Simulation summary

| formula | system | method | remark | result |
|---|---|---|---|---|
| 4H-SiC | complex formed by Ga replacing Si and the C self-interstitial, polytype 4H, defect charge -1, positions: Si (4-fold C coordination, 1.88-1.89 Å) and C (4-fold Si coordination, 1.88-1.90 Å) | r²SCAN | such values missed their lab check | C 1s XPS binding energy shift from the pristine host (initial-state approximation, one atom 1.1 Å away from the defect center) -0.40 eV; C 1s XPS binding energy shift from the pristine host (initial-state approximation, one atom 1.4 Å away from the defect center) -0.36 eV; C 1s XPS binding energy shift from the pristine host (initial-state approximation, one atom 2.2 Å away from the defect center) -0.60 eV; C 1s XPS binding energy shift from the pristine host (initial-state approximation, one atom 2.5 Å away from the defect center) -0.56 eV; C 1s XPS binding energy shift from the pristine host (initial-state approximation, one atom 2.6 Å away from the defect center) -0.63 eV; C 1s XPS binding energy shift from the pristine host (initial-state approximation, one atom 3.1 Å away from the defect center) -0.61 eV |
| amorphous mixed oxide of indium, gallium and zinc in the atomic proportions 5:1:6 | O atom (bonded to 3 In and 1 Zn at 2.08 to 2.40 Å), undefected host, quenched structure no. 7 | r²SCAN | such values missed their lab check; a learned potential made the glass | C_Q(¹⁷O) 3.61 MHz; EFG tensor asymmetry 0.08 |
| reaction 1/2 [RuF5]2(g) + 6 Al(CH3)3(g) → RuAl(s) + 5 Al(CH3)2F(g) + 8 CH3(g) | - | RPBE//rev-vdW-DF2 | this method missed its lab check, putting depositions too far uphill | reaction energy without zero-point or thermal corrections 1.73 eV; thermodynamic driving force as ΔG of reaction at 200 °C, each gas at 1 bar -3.36 eV; thermodynamic driving force as ΔG of reaction at 300 °C, each gas at 1 bar -4.28 eV; thermodynamic driving force as ΔG of reaction at 400 °C, each gas at 1 bar -5.19 eV |
| molecular N2 at an interstitial site in a-Ga-Zn-O (Ga:Zn atomic ratio 1:1) | at a void-edge site hosting molecular N2 at q = 0, one N coordinated to Zn at 2.42 Å, the other not metal-coordinated, EF = EC, N2 gas reference | DD-PBE0 | a learned potential made the glass; not checked against measurements; without dispersion; one site in one model | formation energy at charge 0 0.91 eV |
| oxygen-vacancy–hydrogen complex near the interface of an amorphous HfO2 film on amorphous InGaZnO4 | d_int = 1.1 Å (in a-HfO2, from interface #1) | HSE06 | one site in one model; the defect moves or rebonds away from this site; a lower state of another sort isn't counted; a lower structure may be missing; the passivant doesn't stay bonded at the defect; includes a wider rearrangement of the stack; not checked against measurements | E_bind (> 0 if bound) relative to interstitial H 5.6 Å into amorphous HfO2, EF at VBM (a-InGaZnO4) 0.18 eV; energy to release H to an interstitial site 5.6 Å into amorphous HfO2, Fermi level at mid-gap of amorphous InGaZnO4 0.18 eV; Eb(H) referenced to H interstitial 5.6 Å inside a-HfO2, bound > 0, EF = EC of a-InGaZnO4 0.18 eV |
| unfunctionalized (10-10) face of ZnO in the wurtzite structure | surface O atom (bonded to 2 Zn, and to Cl of the adsorbate; level with the adsorbate-free surface's top heavy atom) beside reacted ClF3 (split into ClF2 (on O and Zn) and F (on Zn)), surface coverage 0.75 nm⁻² | r2SCAN+rVV10 | other products may be lower | min. O-Zn bond distance 2.10 Å; longest O–Zn bond length 2.13 Å; bond length between surface O and adsorbate Cl 1.56 Å |
| all-amorphous Al2O3-on-SiO2 stack | O atom (bonded to 1 H at 0.97 Å, 1 Si at 1.68 Å and 1 Al at 2.01 Å; bonded to the added H; 0.5 Å into the amorphous SiO2 from the interface) at an O vacancy with added 2 H (charge +4; 1.4 Å into the amorphous Al2O3 from the interface) in a stack | HSE06 | one small model of the interface; includes a wider rearrangement of the stack; an unsure alignment; the passivant doesn't stay bonded at the defect | IAO partial charge on O in the ground state -0.77 e |
| MgZnO2 (Pmc2₁) with 12.5% Ce substitution for Zn (2.6×10²¹ cm⁻³) | chemically ordered alloy, periodic neutral impurities, r2SCAN lattice of the undoped host, spin-orbit coupling neglected | LAK on r2SCAN geometries | not checked against measurements | unfolded spectral weight at the Fermi wave vector kF 68 %; Ce contribution to the band at the Fermi level 27 %; wavefunction weight of the undoped band on the replaced atom at kF 4.0 % |